First-principles data

Task: estimate the hybrid DFT (HSE06) result for a neutral vacant gold site (site 5 of 5) in PtAu15 (#187) (supercell of 32 atoms).
Answer: density of states within about 0.4 eV of the Fermi level 0.273 states/eV per atom

Task: estimate the r²SCAN+rVV10 result for the (100) surface plane of GeSi2 (#11) (11.0 Å slab, dangling bonds saturated with H).
Answer: electron affinity 3.7 eV

Q: What does hybrid DFT (HSE06) give for the (001) surface plane of Au5Zn2 (#15) (film 3.7 angstroms in thickness)?
A: The computed band gap is 0.0 eV.

Q: What does DFT (PBEsol) give for HfMo2N3 (#182)?
A: The density of states within about 0.4 eV of the Fermi level is 0.403 states/eV per atom, the shear modulus (Hill average) is 183.1 GPa, the Young's modulus (Hill average) is 464.4 GPa, the elastic constant C11 is 493.5 GPa, the elastic constant C12 is 252.4 GPa and the elastic constant C13 is 192.4 GPa.